DFT results

Calculations on the lithium–carbon complex (Li_i–C_O) in monoclinic Ga2O3 with hybrid DFT (HSE06) yield a total spin moment for q = +1 of 0 μ_B and a total spin moment for q = -1 of 0 μ_B.

Calculations on O on As's site in Be2Ge2As3P (C2) (site 4c at 0.25 0.24 0.22, in the growth that favours it most) with r2SCAN with HSE06 band edges yield a formation energy (E_F = E_g/2) of 3.73 eV.

Calculations on monoclinic HgPdBr4 (P21/c, No. 14) with hybrid DFT (HSE06) yield a calculated monolayer band gap of 2.53 eV.

Calculations on a neutral vacancy on the oxygen sublattice (V_O) in monoclinic Sr2Ge3O8 (C2/m, No. 12) (site 8j at 0.09 0.22 0.88, O-rich) with DFT (r2SCAN) (remark: Another defect let the crystal relax to a form that is 3 meV per atom lower, so the crystal is unstable at 0 K) yield an E_form of 3.84 eV.

With DFT (r2SCAN), we obtain for the (210) surface plane of NaCl (outermost layer NaCl, subsurface NaCl) a calculated band gap at the surface of 5.85 eV.

Calculations on a lithium atom occupying a magnesium lattice site (Li_Mg) in tetragonal SrMg3SiN4 (I41/a, No. 88) (site 16f at 0.02 0.41 0.56, in the growth that favours it most) with r2SCAN with HSE06 band edges (remark: further charges may be stable) yield a defect formation energy of the 0 charge state for E_F at the valence band edge of 1.53 eV and a defect formation energy of the -1 charge state for E_F at the valence band edge of 2.20 eV.

With hybrid DFT (HSE06), we obtain for the (102) surface plane of Gd2S3-type Y2O3 (Pnma, No. 62) (outermost layer Y, subsurface O, O, Y and 2 O, from the bulk band edges) an IP of 5.38 eV.

With hybrid DFT (HSE06), we obtain for the (001) surface of Ba2B2O5 (P21/c) (ending in half a plane of O over BO, B, BaO2, Ba, O, O, Ba, BaO2, B, BO, 2 O and BO, from the bulk band edges) a CBM depth below vacuum of 0.30 eV.